the gas-phase dissociative electron attachment e⁻ + RuHF2 → RuHF + F⁻ by r2SCAN-D4//ωB97X-D3(BJ) (remark: not checked against measurements; a ground state's spin is unsure) => thermochemical reaction threshold ΔE(0 K) 1.77 eV
rutile TiO2 with 1 Mg for Ti and 1 O vacancy in 8 formula units, lowest arrangement found, (101) film clamped to the lattice of SnO2, space group P1, the ideal rutile cell's axes, single domain at 0 K and fixed strain by DFT-LDA (remark: the same calculation in r2SCAN+rVV10 missed its lab check; for one orientation of the dopants; seems to include a switch that may be irreversible; the cell is polar, so this may be a frozen ferroelectric's response; undoped rutile TiO2 comes out much too soft) => cross-plane relative permittivity εr from the D–E chord between ±1 MV/cm 125, polarisation response to a 1 MV/cm field normal to the film, in the less polarisable sense 8.03 μC/cm2, ESD (1 MV/cm, field normal to film, stiffer sense) 3.75 J/cm³
Pd in Fm-3m by rev-vdW-DF2 => cohesive energy 4.02 eV atom⁻¹; vs experiment: cohesive energy 91 kcal/mol (fcc, heat of sublimation)
gaseous Mo(NtBu)2⁻, quartet, anion of: bis(tert-butylimido)molybdenum by ωB97M-V//ωB97X-D3(BJ) (remark: the doublet is spin-contaminated, so the true gap may differ much) => electronic energy difference E(doublet) − E(quartet) 0.25 eV
quartz (SiO2) in P3221, interstitial Pt, net spin 1 μB at charge -1 and 0 μB at charge -2, in a metastable form at charge -2 by HSE06 + one-dimensional multiphonon theory (remark: one charge is never the lowest (negative U); the repulsion is overstated; such values missed their lab check badly, and real capture can be far faster) => direct multiphonon electron capture cross-section at 300 K, charge state -1 2.5e-18 cm², direct multiphonon electron capture cross-section at 150 K, charge state -1 1.3e-19 cm², direct multiphonon electron capture cross-section at 450 K, charge state -1 9.2e-18 cm², electron capture coefficient Cn at 300 K by direct multiphonon capture, initial charge state -1 4.2e-11 cm³/s, Ea of the electron capture cross section around 300 K, defect initially in charge state -1 0.09 eV
gas-phase dissociative ionization e⁻ + RuMeCl3 → RuMeCl2 + Cl⁺ + 2 e⁻ by r2SCAN-D4//ωB97X-D3(BJ) (remark: not checked against measurements; a ground state's spin is unsure) => thermochemical reaction threshold ΔE(0 K) 15.79 eV
TiCp(NH)Cl3 adsorbed on N/Ti-terminated TiN(100) by optB88-vdW//rev-vdW-DF2 (remark: the same calculation in rev-vdW-DF2 missed its lab check) => E_form (ref. Ti(s), CH4(g), HCl(g), NH3(g), H2(g)) -2.45 eV
wurtzite GaN co-doped with Mg on 2.08% of cation sites and O on 2.08% of anion sites, stress-free, one quasi-random Ga47MgN47O cell by r²SCAN (remark: not checked against measurements) => static relative permittivity εr normal to c at constant strain 9.58, c-axis static dielectric constant, strain-clamped 10.65